α-cristobalite SiO2(101) with 4.9 Cl per nm², etch step (*O)2SiCl2 + HCl(g) → (*O)SiCl3 + *OH (HCl breaking the Si-O back bond; once the site has reacted with 1 HCl), 1.63 nm² cell by r2SCAN+rVV10 (remark: this method missed its lab check on barriers) -> activation barrier (from the adsorbed state) 1.56 eV, transition-state energy (relative to the separated reactants) 1.41 eV, reverse barrier 0.48 eV, overall barrier (largest rise from any state to a later one) 1.56 eV
Si(110), with one H on each top Si atom, etch step (*Si)(*SiH)2SiH → the surface without it + SiH2(g) (SiH2 leaving, with its neighbour's H), 1.25 nm² cell by rev-vdW-DF2//r2SCAN+rVV10 (remark: r2SCAN+rVV10 missed its lab check on barriers; a spin crossing wasn't calculated; a structure isn't fully relaxed; for the first to leave a perfect terrace; the products lie above the transition state; the saddle covers only part of the step) -> activation barrier 2.87 eV
otherwise H-covered InN(0001), reaction B(C2H5)3(g) + NH2* → NH(B(C2H5)2)* + C2H6(g) (exchange with a surface group; the two bonds swap partners) at a surface In atom, H on three top atoms in four, a neighbouring In bears H, 1.30 nm² cell by HSE06-D3(BJ)//r2SCAN+rVV10 (remark: not checked against measurements; the surface rearranged as it relaxed) -> activation barrier (from an intermediate) 1.43 eV, transition-state energy (relative to the separated reactants) -0.53 eV, reverse barrier (from the adsorbed products) 0.89 eV
clean c(4×4)α-reconstructed GaAs(001) surface, reaction H2S(g) → SH* + H* (dissociative adsorption; SH goes to the Ga atom and H to the As atom) at the two atoms of one dimer (bare Ga and bare As), middle dimer of the dimer group, 1.28 nm² slab cell by RPBE//r2SCAN+rVV10 (remark: r2SCAN+rVV10 missed its lab check on barriers) -> activation barrier (from the adsorbed state) 0.77 eV, transition-state energy (relative to the separated reactants) 0.57 eV, reverse barrier 0.84 eV
bare r-TiO2(110) (r = rutile), ligand transfer O* + MoF6 → O-MoF5* + F*, which hands F to a top Ti atom (originally bonded to 5 O), surface unit cell of 1.15 nm² by RPBE//r2SCAN+rVV10 (remark: not checked against measurements; a barrierless path may exist; its electronic state is in doubt; sensitive to the slab's thickness) -> activation barrier (from the adsorbed state) 0.41 eV, overall barrier (largest rise from any state to a later one) 0.75 eV
Si3N4(0001) (β phase) covered by NH2 at 6.0 per nm² and NH at 6.0 per nm², etch step (*N)2(*NH)SiF + HF(g) → (*N)(*NH)SiF2 + *NH (HF breaking the Si-N back bond (to *N)), surface unit cell of 1.50 nm² by ωB97M-V//r2SCAN+rVV10 with a CCSD(T) cluster correction (remark: r2SCAN+rVV10 missed its lab check on barriers) -> activation barrier (from the adsorbed state) 1.34 eV, transition-state energy (relative to the separated reactants) 0.71 eV, reverse barrier 0.57 eV
hydroxylated α-Al2O3(0001) with 15.3 bridging OH per nm², reaction O-H* + SiHMe3 → O-SiMe3* + H2 (first ligand exchange), 1.37 nm² surface cell by rev-vdW-DF2//r2SCAN+rVV10 (remark: r2SCAN+rVV10 missed its lab check on barriers) -> activation barrier (from the adsorbed state) 1.66 eV, transition-state energy (relative to the separated reactants) 1.23 eV, reverse barrier (from the adsorbed products) 0.93 eV, overall barrier (largest rise from any state to a later one, desorption included) 1.66 eV
H-terminated Ge(110) (one H per surface Ge atom), etch step Cl2(g) → Cl (on a further Ge) + Cl (on the site's own Ge), with the surface's Ge-Ge and Ge-Ge parted, and Ge-H formed (the first reaction of Cl2 near the Ge-Ge chain bond of (*Ge)(*GeH)2GeH), 1.36 nm² supercell by RPBE//r2SCAN+rVV10 (remark: r2SCAN+rVV10 missed its lab check on barriers; a lower path may exist; another bond may react more easily) -> activation barrier (from the adsorbed state) 0.66 eV, transition-state energy (relative to the separated reactants) 0.67 eV, reverse barrier 1.59 eV
TiN(111) capped by a complete NH layer occupying the next N layer's sites, reaction N-H* + Zr(NMe2)4 → N-Zr(NMe2)3* + HNMe2 (first ligand exchange), surface cell area 0.93 nm² by r2SCAN+rVV10 (remark: this method missed its lab check on barriers; a higher saddle may lie on the way; crowded by its periodic images) -> activation barrier (from the adsorbed state) 0.45 eV, transition-state energy (relative to the separated reactants) -0.53 eV, reverse barrier (from the adsorbed products) 0.71 eV, overall barrier (largest rise from any state to a later one, desorption included) 0.45 eV
amorphous Si2N2O terminated with 1.7 NH2, 3.4 OH and 3.4 NH groups per nm², etch step (*O)Si(OH)3 + H2O(g) → *OH + Si(OH)4(g) (H2O breaking the last Si-O back bond, with a neighbouring group of the surface as the proton's relay; once the site has reacted with 2 H2O), at the Si atom initially coordinated to four O atoms at 1.62, 1.63, 1.63 and 1.68 Å, breaking the 1.68 Å bond, 1.18 nm² supercell by r2SCAN+rVV10 (remark: this method missed its lab check on barriers; a barrierless path may exist; a higher saddle may lie on the way; its edge-sharing tetrahedra may be unusually reactive; one patch of a glass that a learned potential made; one site of one small amorphous model; the saddle covers only a later part of the step; the surface is metastable, as it has a lower form) -> activation barrier (from the adsorbed state) 0.77 eV, transition-state energy (relative to the separated reactants) 0.07 eV
amorphous La2O3, reaction La-O + H2 → La-H + H-O of one molecule with one La-O bond, at the bond with the lowest transition state found by PBE0-D3(BJ) on r2SCAN+rVV10 geometries (remark: barely checked against measurements; a learned potential made the glass; probably about 0.2 eV too low, to judge by coupled cluster on molecules; the search is unsure in glasses with a metal; not counting bonds whose product is barely a minimum; the attacked bond doesn't fully break) -> activation barrier (from the molecule's lowest state beside the bond) 0.11 eV
H-covered Si0.5Ge0.5(100) surface (2×1, 1 H on each dimer atom), etch step (*Si)2GeH2 → the surface without it + GeH2(g) (GeH2 leaving; once the site has reacted with 1 H2), at the Ge that starts bonded to H at 1.53, H at 1.54, Si at 2.39 and Si at 2.40 Å, whose 2.40 Å bond breaks, whose 2.39 Å bond breaks, 1.22 nm² cell by HSE06-D3(BJ)//r2SCAN+rVV10 with a ωB97M-V cluster correction (remark: r2SCAN+rVV10 missed its lab check on barriers; no saddle was found; one random arrangement of the alloy) -> activation barrier 4.46 eV
diamond(111), with one H on each top C atom, etch step (*C)3CH + NF2(g) → (*C)3C• + NHF2(g) (NF2• taking H), 0.88 nm² cell by HSE06-D3(BJ)//r2SCAN+rVV10 with a ωB97M-V cluster correction (remark: r2SCAN+rVV10 missed its lab check on barriers; a state is metallic, and so sensitive to the k-mesh; its electronic state is in doubt; semilocal DFT tends to lower or remove radicals' barriers) -> activation barrier (from the adsorbed state) 1.15 eV, overall barrier (largest rise from any state to a later one, desorption included) 1.26 eV
bare zinc-blende ZnS(110), etch step CH3F(g) → CH3 (on 1 S) + F (on 1 Zn) (CH3F breaking its C-F bond), 1.22 nm² cell by ωB97M-V//r2SCAN+rVV10 (remark: not checked against measurements) -> activation barrier (from the adsorbed state) 1.35 eV, transition-state energy (relative to the separated reactants) 0.87 eV, reverse barrier 1.19 eV, overall barrier (largest rise from any state to a later one) 1.35 eV
bare r-SnO2(110) (r = rutile), ligand transfer O* + TiF4 → O-TiF3* + F*, which hands F to a top Sn atom (originally bonded to 5 O), surface unit cell of 1.29 nm² by ωB97M-V//r2SCAN+rVV10 (remark: not checked against measurements; a higher saddle may lie on the way; sensitive to the slab's thickness; the saddle may be that of another motion) -> activation barrier (from the adsorbed state) 0.33 eV, transition-state energy (relative to the separated reactants) -1.92 eV, reverse barrier 0.29 eV, overall barrier (largest rise from any state to a later one) 0.33 eV
GaN(0001) with every top Ga atom capped, three in four by OH and one in four by H2O, reaction O-H* + SiH3(NiPr2) → O-SiH3* + HNiPr2 (first ligand exchange), surface cell area 1.05 nm² by HSE06-D3(BJ)//r2SCAN+rVV10 (remark: r2SCAN+rVV10 missed its lab check on barriers; other bonds change too; the polar slab has an unscreened field) -> activation barrier (largest rise from a minimum to a saddle) 0.26 eV, transition-state energy (relative to the separated reactants) -0.32 eV, reverse barrier (from the adsorbed products) 0.76 eV, overall barrier (largest rise from any state to a later one, desorption included) 0.44 eV
GaF3(01-12) (5-fold-coordinated site), ligand transfer F* + BCl3 → Cl* + BFCl2, which hands Cl to a top Ga atom (originally bonded to 5 F; already with 2 Cl in place of as many F), surface unit cell of 2.01 nm² by HSE06-D3(BJ)//r2SCAN+rVV10 (remark: r2SCAN+rVV10 missed its lab check on barriers; a higher saddle may lie on the way; other bonds change too) -> activation barrier (from the adsorbed state) 1.85 eV, overall barrier (largest rise from any state to a later one, desorption included) 1.85 eV